Simulation summary

| crystal | symmetry | case | functional | surface energy [J/m²] |
|---|---|---|---|---|
| (0001) trigonal InSbSe surface | P3̄m1 | - | r2SCAN | 0.0 |
| Pd3Ag5 | R-3m | (01-12) surface | r2SCAN | 1.3 |